Calculated properties

uncovered (0001) face of cobalt, surface Co atom (bonded to H and 9 Co, and to Si of the adsorbate; 0.1 Å above the adsorbate-free surface's top heavy atom; one of 3 alike) beside the adsorbed product of the step SiH2* → SiH* + H* (earlier: SiH4 dissociates at its bond to H, then the fragment gives H to the face), at a coverage of 1.19/nm² by RPBE ΔSCF on r2SCAN+rVV10 geometries (remark: its lab check passed, but had no case like this; its calibration, in a metal, may not carry over; the product may have lower forms; about the mean of a spin-split line) => Co 2p3/2 binding energy (referenced to the Fermi level, calibrated to one measured line) 778.25 eV
CoSi$_{2}$(111) without adsorbates, its outer trilayer consisting of one Co plane between two Si planes, Co atom (bonded to 4 C and Co, and to Si of the surface) of intact adsorbed Co2(CO)8, at a coverage of 0.91/nm² by r2SCAN ΔSCF on r2SCAN+rVV10 geometries (remark: its lab check passed, but had no case like this; its calibration, in a metal, may not carry over; at best metastable, as a reacted form is lower; less sure for a transition metal in a compound) => Co 2p3/2 binding energy (referenced to the Fermi level, calibrated to one measured line) 780.39 eV